Computed values

elementary step MoO₂F₂* → MoOF₂* + O* on F-covered Mo(110) with 10.7 preadsorbed F atoms per nm², supercell area of 1.12 nm² by r2SCAN+rVV10//rev-vdW-DF2 (remark: the same calculation in rev-vdW-DF2 missed its lab check on clean surfaces' barriers; the layer has a lower arrangement that the search missed; the layer rearranges into a higher form than its reference, and a lower one may exist; only an estimate, as no saddle converged) -> transition-state energy relative to the gas-phase reactant -3.39 eV
elementary step CH₃OH* → CH₃O* + H* on O-covered Ru(0001) with 5.9 preadsorbed O atoms per nm², supercell area of 1.02 nm² by r2SCAN+rVV10//rev-vdW-DF2 (remark: the same calculation in rev-vdW-DF2 missed its lab check on clean surfaces' barriers; any barrier to entering the layer is left out) -> transition-state energy relative to the gas-phase reactant -0.09 eV
reaction H2O2* → 2 OH* on Rh(111) precovered with 1.3 hfac per nm², 1.57 nm² cell, hfac: hexafluoroacetylacetonate by optB88-vdW//rev-vdW-DF2 (remark: the same calculation in rev-vdW-DF2 missed its lab check on clean surfaces' barriers; any barrier to entering the layer is left out; the saddle is mainly another motion than the bond's breaking) -> transition-state energy relative to the gas-phase reactant -1.06 eV